Simulation summary

Calculations on a Li interstitial adjacent to a Sn dopant on a Hf site in monoclinic hafnium oxide (P2₁/c) (net spin 0 μB at charge +1 and 1 μB at charge 0) with DD-r2SCAN (remark: one charge is never the lowest (negative U)) yield a mass-weighted displacement ΔQ between charge states +1 and 0 of 2.46 amu^½ Å and a largest atom displacement on changing charge state, +1/0 of 0.28 Å.

With HSE06 ΔSCF, we obtain for an O atom (bonded to 1 Zn at 1.93 Å and 2 Hf at 2.02 to 2.15 Å; 3.5 Å from the defect's centre; 1.9 Å into the amorphous HfO2 from the interface) at an O vacancy (charge 0; 1.1 Å into the amorphous HfO2 from the interface) in a stack of a-HfO₂-coated a-InGa₃Zn₂O₈ (remark: atoms' shifts narrowly missed their lab check; one small model of the interface) an O 1s XPS peak shift toward higher binding energy from the average position inside the amorphous HfO₂ before the defect is introduced of -0.17 eV.

With r²SCAN, we obtain for Sb substituting for Si at the coincidence interface of Pnma NiSi(010) with Ta-terminated WC-type TaN(0001) (substituting on the most compressed Si site, one solute atom per 1.42 nm², matched at 5:19 surface cells, rotated by 7.4°, TaN strained by 3.5% and -3%) (remark: not checked against measurements; an idealized interface, with no sites tried inside the TaN) an impurity segregation energy with respect to a substitutional lattice site in bulk NiSi (negative if bound) of 0.63 eV.

Calculations on a single Au adatom at an A step (with a square microfacet) of Ti(0001) with GGA-PBEsol (remark: the same calculation in r2SCAN+rVV10 missed its lab check on barriers) yield an activation energy for adatom hopping on the upper terrace of 0.140 eV, an edge-diffusion activation barrier at the lower step edge (hop mechanism) of 0.287 eV, a step-descent barrier by hopping, from the upper step edge of 0.641 eV, an Ehrlich–Schwöbel barrier via hopping (saddle-point energy at the step minus that on the terrace) of 0.688 eV, an energy barrier for an adatom at the upper step edge to descend by exchange with a step-edge atom of 0.275 eV and an ES barrier for descent by exchange, E_saddle(step) − E_saddle(terrace) of 0.321 eV.

Calculations on an O atom (in C3H10NOSn; bonded to H and Sn, and to Ga of the surface) of the adsorbed product of the step O-SnMe(NMe2)2* + H2O → O-SnMe(NMe2)(OH)* + HNMe2 (earlier: SnMe(NMe2)3 binds at O-H and loses NMe2 as HNMe2) on non-crystalline InGaZnO₄ carrying 6.9 OH per nm² of surface (coverage 0.86 per nm²) with PBEsol ΔSCF on r2SCAN+rVV10 geometries (remark: not checked against measurements; one small patch, and a learned potential made the glass; the surface is metastable, as it has a lower form; the product may have lower forms) yield an O 1s binding energy shift relative to O bonded to 2 H in gas-phase H₂O of -3.56 eV.

Calculations on the reaction O-Zr(NEtMe)3* + H2O + H2O → O-Zr(NEtMe)2(OH)* + HNEtMe + H2O (co-reactant's ligand exchange; following O-H* + Zr(NEtMe)4 → O-Zr(NEtMe)3* + HNEtMe; the grafted Zr is bonded to one O and one OH of the surface) on α-cristobalite SiO2(101) with 4.9 single silanols per nm² (1.63 nm² cell) with r2SCAN+rVV10 (remark: other bonds change too) yield a theoretical thin-slab band gap including surface states at the transition state of 3.56 eV.

Calculations on a Mo dopant on an In site in bixbyite indium oxide (Ia3̄) (charge +1, spin 1, on the In site with 6 O at a mean 2.19 Å, about C2 symmetry, nucleus: In with 6 O at 2.17 to 2.26 Å, 3.82 Å from the atom with the most spin, mean of 2 alike) with DD-PBE0 on HSE06 geometries yield an e²Qq/h of ¹¹⁵In of 156 MHz and an integrated spin magnetization in the atom's Voronoi volume of 0.002 electrons.

With HSE06+D3(BJ)//r2SCAN+rVV10, we obtain for a 6-atom Ru cluster on Si(111), with one CH3 on each top Si atom (unreacted with the surface) (remark: the same calculation in r2SCAN+rVV10 missed its lab check; may include a change of the surface itself; an atom lies within the surface; the lowest form lies wholly beneath the top layer; the program warned about an electronic state; the flat form isn't level) an E(heaped or upright) − E(flat-lying) of 0.94 eV.

Calculations on an Y monovacancy adjacent to a F dopant on an O site in bixbyite yttrium oxide (charge -1, spin 1/2, on the Y site with 6 O at a mean 2.28 Å, about C1 symmetry, nucleus: F with 3 Y at 2.26 to 2.41 Å, part of the defect, 5.05 Å from the atom with the most spin) with HSE06 (remark: this charge is never the stable one; in a test radical the isotropic part was over 25% off the all-electron value) yield a ¹⁹F principal hyperfine coupling constant (smallest in magnitude) of -0.53 MHz, an intermediate-magnitude principal value of the ¹⁹F hyperfine tensor of -0.55 MHz, a largest-magnitude principal value of the ¹⁹F hyperfine tensor of 1.11 MHz and a core-electron contribution A1c to the ¹⁹F Fermi contact term of 0.01 MHz.

Calculations on a Pt dopant on a Si site in trinickel silicide (Ni₃Si) (Pm3̄m) with r²SCAN (remark: not checked against measurements) yield a defect formation energy of dissolved Pt, chemical potentials fixed by bulk Pt and bulk Si of 2.65 eV.

With HSE06, we obtain for a P dopant on a N site adjacent to a Mn dopant on a Ga site in wurtzite gallium nitride (P6₃mc) (charge +1, spin 3/2, about Cs symmetry, nucleus: Ga with 4 N at 1.93 to 1.95 Å, 3.29 Å from the atom with the most spin, mean of 2 alike) a ⁶⁹Ga quadrupole coupling constant of 6.74 MHz, an electric field gradient asymmetry parameter of 0.84, an integrated spin magnetization in the atom's Voronoi volume of 0.011 electrons, a s-projected spin magnetization within the atom's PAW sphere of 0.004 electrons, a local p-channel spin population (PAW-sphere projection) of 0.006 electrons and a Nd↑ − Nd↓ in the atom's PAW sphere of 0.002 electrons.

With r2SCAN+rVV10, we obtain for a free-standing (101) film of 8 cation layers cut from polar orthorhombic (Pca21) Hf0.5Zr0.5O2 (polar axis c, Hf and Zr in alternate planes, with 1 H2O taken up on each face per 37 Å² cell) (remark: not checked against measurements; includes the effect of the field from its faces' net charge; it may have no barrier to the lower form; only metastable) an energy relative to the most stable structure found for this film of 22 meV per cation.

Calculations on a Ga atom (bonded to 4 O; 2.13 Å from the defect) at an O vacancy holding one H (charge +1; as H on metal; the missing O was bonded to 2 Ga and 1 Zn; nearest metals Ga at 1.6 Å, Zn at 1.9 Å, Ga at 2.1 Å, Zn at 3.4 Å and Zn at 3.7 Å) in amorphous GaZnO_x (Ga/Zn = 2/1) with r²SCAN (remark: not checked against measurements; a learned potential made the glass; without the cell's charged background, about 0.2 eV higher per unit of positive charge; with the core hole its sign may differ) yield an initial-state Ga 1s core-level shift (CLS) from the mean Ga binding energy in the defect-free film of -0.22 eV and a Ga 1s BE shift (initial state only, same atom, defective minus pristine) of 0.08 eV.

Calculations on the band of the antisymmetric N-H stretch of weakly hydrogen-bonded NH2 bonded to Hf and Si (2 modes per cell) at the reacting site after the step N-HfCl3* + N2H4 → N-HfCl2(NHNH2)* + HCl (earlier: HfCl4 binds at N-H and loses Cl as HCl) on β-Si₃N₄(0001) with 6.0 NH₂/nm² and 6.0 NH/nm² (1.5 nm² cell) with r2SCAN+rVV10 (remark: not checked against measurements; the product may have lower forms) yield an infrared intensity I⊥ (per cell, field perpendicular to the surface plane) of 13 km/mol.

With rev-vdW-DF2, we obtain for subsurface F interstitial in Si-terminated C49-TiSi₂(021) (axes a < c < b, the most weakly bound atom of an adsorbed layer of 9.8 F atoms/nm² (8 per cell), with the others left on the surface, most stable site 2.37 to 4.73 Å deep) (remark: this method missed its lab check on pure metals; the real surface would probably be partly covered by its own adatoms) a ΔE relative to on-surface F of 3.41 eV.

Calculations on a single nickel adatom on tantalum (110) subjected to 1.5% in-plane biaxial compression with r2SCAN+rVV10 (remark: this method missed its lab check on metal adatoms) yield an adsorption energy relative to the free atom (negative = bound) of -4.984 eV.

Calculations on AlH(N(CH₃)₂) on RuAl(110) terminated by both Al and Ru with rev-vdW-DF2 yield a net Bader charge of the adsorbate of 0.79 e, a work function change upon adsorption at one adsorbate per 1.01 nm² of -0.35 eV and a highest-frequency harmonic mode of the adsorbate of 2988 cm-1.

Calculations on the O interstitial near the SiO₂/4H-SiC(11̄00) interface (4.7 Å into the amorphous SiO2 from interface 2, bonded to 1 O + 1 Si at charge 0, bonded to 2 Si at charge -2) with HSE06 (remark: one site in one model) yield a net spin moment, q = 0 of 0.00 Bohr magnetons, a d_min of the O atom (bond to O, q = 0) of 1.435 Å and an atomic charge of O in the intrinsic atomic orbital basis, charge state 0 of -0.49 e.

Calculations on a Si dopant on an Al site adjacent to a Cl dopant on an O site in sapphire (alumina) (charge -1, spin 1/2, about C1 symmetry, nucleus: O with 3 Al at 1.83 to 1.94 Å and 1 Si at 1.84 Å, 1.84 Å from the atom with the most spin) with r2SCAN on HSE06 geometries yield a CQ(¹⁷O) of -1.69 MHz and an integrated spin magnetization in the atom's Voronoi volume of 0.067 electrons.

Calculations on the intermediate in the aqueous oxidation of the Si-H bond of Si(OH)-H on an edge of a ten-atom cage cut from silicon and capped with H, as on a (100) face (a cluster model of silicon) by H2O2 with HF (3 further explicit waters, etchant at 1 mol/L, its parts already together, multistep oxidation; at this point: adduct) with B3LYP-D4/C-PCM yield an interatomic distance r(Si-H) for the bond to the departing group of 1.489 Å.

Calculations on neodymium-doped HfO₂ in the polar Pca2_1 phase, Nd on 6.25% of cation sites with compensating V_O on 1.56% of O sites ((001) film at -2% biaxial strain, one quasi-random Hf30Nd2O63 cell, uniform polarization reversal with oxygen crossing the cation planes, through Pbcm) with r²SCAN (remark: not checked against measurements) yield an activation barrier for ferroelectric switching of 152.0 meV per formula unit, an energy of the polarization-reversed state with respect to the starting state, for a fixed dopant arrangement of 4.5 meV per formula unit and a spontaneous polarisation along c, taken as half the switched charge of 66.6 μC/cm².

Calculations on C at a vacancy trap on the Si sublattice of zirconium disilicide (ZrSi₂) (Cmcm) (the lowest of the inequivalent Si sites, C next to 2 Si, including the vacancy's formation, C taken from diamond, removed Si referred to the pure element) with RPBE on rescaled r2SCAN geometries (remark: not checked against measurements) yield a solution energy without ZPE correction of 2.02 eV.

Calculations on RuF₅* + H* → RuF₄* + HF* over Ru(0001) at an H precoverage of 11.8 per nm² (1.02 nm² cell) with RPBE//rev-vdW-DF2 (remark: only an estimate, as no saddle converged) yield an activation energy relative to the separately adsorbed reactants of 1.75 eV.

Calculations on a surface W atom (bonded to 10 W, and to C and Al of the adsorbate; 0.1 Å above the adsorbate-free surface's top heavy atom; one of 2 alike) beside intact adsorbed AlEt3 on adsorbate-free W(110) (coverage 0.88 per nm²) with r2SCAN+rVV10 (remark: at best metastable, as a reacted form is lower) yield a length of the shortest tungsten–tungsten bond of 2.73 Å, a W-W bond length (max) of 3.20 Å, a W–C bond length to the adsorbate of 2.44 Å and a W–Al bond length to the adsorbate of 2.63 Å.

Calculations on Hf₀.₂₅Zr₀.₇₅O₂ in the antipolar Pbca structure with a cation-site Si doping level of 6.25% (stress-free, one quasi-random Zr23Hf7Si2O64 cell) with r2SCAN+rVV10 yield a volume/cation of 33.06 Å³.

With HSE06 (partly with r2SCAN force constants) + T-matrix, we obtain for As on C's site in 4H-SiC (P63mc) (4H polytype, hexagonal (h) C site, charge +1) (remark: not checked against measurements; the defect's scattering is probably a little low; a charged defect's resonance can depend on the cell's size) a lowest-lying phonon scattering resonance frequency, phase-shift derived, sharp or broad of 5.5 THz.

With harmonic transition-state theory on RPBE//rev-vdW-DF2, we obtain for the reaction AlH(EtCp)* → AlH* + (EtCp)* on Al-terminated NiAl(100) (remark: the barrier may be far too high, as the path may not begin at the reactant's lowest pose; no saddle, as the path falls straight to the products) a log10 kb (s⁻¹ per site, unit coverages) at 300 °C of -1.4.

Calculations on a Cl atom (in Cl3Si; bonded to Si, and to Zr of the surface; Cl-Si 2.13 Å, Cl-surface Zr 3.11 Å) of the adsorbed product of the step SiCl3* → SiCl2* + Cl* (earlier: Si2Cl6 dissociates at its bond to SiCl3; SiCl3 = trichlorosilyl) on bare monoclinic ZrO2(-111) (coverage 0.75 per nm²) with r2SCAN on r2SCAN+rVV10 geometries (remark: the product may have lower forms) yield a Q_Bader of Cl (ground state) of -0.74 e, a final-state partial charge on Cl from Bader analysis, including the charge of the core hole of -0.02 e and a core-hole-induced increase in the adsorbate's Bader electron count (overestimates CT) of 0.20.

Calculations on dissociation of adsorbed SiH₂SiH₂ into 2 adsorbed SiH₂ on the Si-terminated Mo₃Si(110) surface precovered with 5.9 O per nm² (1.35 nm² cell) with rev-vdW-DF2 (remark: this method missed its lab check on clean surfaces' barriers; an adsorbate has partly split; the saddle has no imaginary mode on a rigid slab; the layer rearranges into a higher form than its reference, and a lower one may exist) yield a barrier height from the adsorbed reactant to the transition state of 0.34 eV.

Calculations on a N dopant on an O site adjacent to a B dopant on a Mg site in rock salt magnesium oxide (charge 0, Cs symmetry, local vibrational mode: the highest of 4, shared by the defect's B and N) with r²SCAN yield a fractional contribution of the defect's boron atom to the kinetic energy of the mode of 0.63, a fractional contribution of the defect's nitrogen atom to the kinetic energy of the mode of 0.34 and a displacement angle θ relative to ⟨111⟩ (defect B) of 25 °.

Calculations on a (100)-oriented anatase TiO₂/SnO₂ superlattice (2 and 1 cation planes in turn, stress-free, space group Imma, the ideal anatase cell's axes) with LDA (remark: not checked against measurements) yield a unit cell parameter a of 3.781 Å, a unit-cell edge length b of 3.842 Å, a c of 9.807 Å and a volume per formula unit of 35.61 Å³.

With PBEsol ΔSCF on r2SCAN geometries, we obtain for an O atom (bonded to 1 W at 1.96 Å and 2 Hf at 2.04 to 2.36 Å; 2.4 Å from the defect's centre; 2.2 Å into the monoclinic HfO2(010) from the electrode's outer plane) at interstitial O (1.3 Å outside the electrode's outer plane) in a stack of (010)-oriented monoclinic HfO₂ between (110)-oriented tungsten electrodes with an additional 5.6 oxygen atoms per square nanometre (remark: atoms' shifts narrowly missed their lab check; one small model of the interface; the oxide's binding energies are probably too high) an O 1s CEBE (zero at EF, scale calibrated to one measured line) of 530.27 eV.